First-principles data

r²SCAN gives DyIrIn (P6̄2m, No. 189) an E_form of -0.8 eV/atom.

r²SCAN predicts that silver telluride (P2₁2₁2₁, No. 19) has an E_form of -0.1 eV/atom. Measurements on Ag2Te (monoclinic, P21/c) find a formation enthalpy of -36 kJ/mol (298 K).

r2SCAN+U predicts that SrMnSi₂O₆ (C2/c, No. 15) has an E_form of -3.0 eV/atom.

r²SCAN gives K₂Li₁₄Zr₃O₁₄ (Immm, No. 71) an E_form of -2.5 eV/atom.

r2SCAN+rVV10 gives RbPtPaS₃ (Cmcm, No. 63) an E_form of -1.5 eV/atom.

r²SCAN predicts that Pt₇BiSb₂ (I4/mmm, No. 139) has an E_form of -0.2 eV/atom.

r²SCAN gives K6BaO4 (P63mc) an E_form of -1.4 eV/atom.

r2SCAN+rVV10 gives MnSeAt (Pmmn, No. 59) an E_form of -0.6 eV/atom.

r2SCAN+rVV10 gives C₁₀H₁₇N₃O₄ (P2₁, No. 4) an E_form of -0.4 eV/atom.

r²SCAN predicts that YScSe₃ (Pnma, No. 62) has an E_form of -2.1 eV/atom.

r²SCAN predicts that Ca₃AgGa₃Ge₂ (P6̄2m, No. 189) has an E_form of -0.6 eV/atom.

r²SCAN gives Y₂Ir₄InSi₃ (P4̄m2, No. 115) an E_form of -1.0 eV/atom.

r²SCAN gives BaSr2WN4 (Pmn21) an E_form of -1.1 eV/atom.

r²SCAN gives Ti₃ReRh₂ (P4/mmm, No. 123) an E_form of -0.8 eV/atom.

r²SCAN predicts that CaAgSn₃ (Cmmm, No. 65) has an E_form of -0.2 eV/atom.

r2SCAN+rVV10 gives GdSiTe3 (R-3) an E_form of -0.9 eV/atom.

r²SCAN gives ScFeGa₃ (Pm3̄m, No. 221) an E_form of -0.4 eV/atom.

r²SCAN predicts that Zr₂Mn₃Ni (R3̄m, No. 166) has an E_form of -0.2 eV/atom.

r2SCAN+rVV10 gives Rb₅BrCl₄ (C2/m, No. 12) an E_form of -2.2 eV/atom.

r²SCAN predicts that MgNi4Bi (F-43m) has an E_form of 0.0 eV/atom.

r2SCAN+rVV10 gives WTe2 (R3m) an E_form of -0.1 eV/atom. In the lab, WTe2 (Pmn21) shows a formation enthalpy of -0.131 eV/atom (single crystal, 298.15 K, fluorine combustion calorimetry).

r²SCAN gives Y4Ga2N (I4/mmm) an E_form of -0.9 eV/atom.

r²SCAN predicts that Ca3Ga3Si (C2/m) has an E_form of -0.5 eV/atom.

r²SCAN gives Rb2GeCl2F4 (C2/m) an E_form of -2.5 eV/atom.

r²SCAN predicts that V4Al41 (F-43m) has an E_form of -0.1 eV/atom.

r2SCAN+rVV10 predicts that MoSb (P4/nmm, No. 129) has an E_form of 0.1 eV/atom.

r2SCAN+rVV10 gives CuSiF₆·4H₂O (P2₁/c, No. 14) an E_form of -1.8 eV/atom.

r²SCAN gives Ni₄S (P4̄2₁c, No. 114) an E_form of -0.1 eV/atom.

r2SCAN+rVV10 gives RbK₂IBr₄ (C2/c, No. 15) an E_form of -1.4 eV/atom.

r²SCAN predicts that Ba2Mg6Zn (C2/m) has an E_form of 0.0 eV/atom.

r²SCAN gives ScZrCoRu (P4mm, No. 99) an E_form of -0.5 eV/atom.

r²SCAN gives Ca2PdH6 (I4/mmm) an E_form of -0.6 eV/atom.